First-principles data

Crystal  Space group  Method  Remark  Formation energy [eV per atom]  observed
trigonal YGaAlN₃  P3m1  DFT-PBE  -  -0.8  -
orthorhombic WMo  Ama2  SevenNet-l3i5 (machine-learned potential)  -  0.0  -
tetragonal Ti₂CoCu  P4/mmm  SevenNet-0 (machine-learned potential)  -  -0.3  -
tetragonal NaSbO₃  P4/mbm  DFT-PBEsol  -  -1.6  -
tetragonal Cr₆ZnGeC₂  P4/mmm  MACE-MPA-0 (machine-learned potential)  -  0.0  -
MoNi  P4/mmm  WC  doubtful: it includes the strain energy of another functional's geometry  0.0  -
rhombohedral LaScAl₂O₆  R32  DFT-PBE  -  -3.3  -
tetragonal W₈CoNiSi₂  P422  DFT-PBEsol  -  -0.1  -
Mn2NF  R-3m  DFT-PBE  not the ground state  -0.7  -
tetragonal NaLaBi  I4/mmm  LAK  doubtful: it includes the strain energy of another functional's geometry  -0.5  -
trigonal Ta₂C  P3̄1m  MACE-MPA-0 (machine-learned potential)  -  -0.6  Ta2C (hexagonal): formation enthalpy -202.9 kJ/mol, or -0.701 eV/atom (298 K)
triclinic Na₂CaZrO₄  P1̄  DFT-PBE  doubtful: it includes the strain energy of another functional's geometry  -2.7  -